DFT results

We ran r²SCAN on the fcc Cu Σ9 (221)/[1$\bar{1}$0] symmetric tilt GB with Sb substituted for Cu (Sb at one atom per 0.39 nm² of GB, loading along the GB normal at 0 K, no Poisson relaxation, 80-site bicrystal cell, narrowest dimension 5.1 Å, GB separation 12 Å, strain from clean bicrystal length L$_{0}$, σ > 0 in tension) (remark: not fully relaxed) and found that its normal stress (at 15% strain) is 10.5 GPa, its normal stress (at 18% strain) is 8.3 GPa and its normal stress (at 21% strain) is 7.4 GPa.
We ran RPBE on a perfect crystal of WC-type TaN (stretched perpendicular to the (0001) plane at 0 K, zero lateral and shear strain, smallest unit cell, which cannot slip, positive values tensile) and found that its normal stress (at 33.75% strain) is 100.5 GPa, its normal stress (at 34.5% strain) is 100.1 GPa, its normal stress (at 36% strain) is 99.1 GPa, its normal stress (at 39% strain) is 95.8 GPa and its normal stress (at 42% strain) is 91.3 GPa.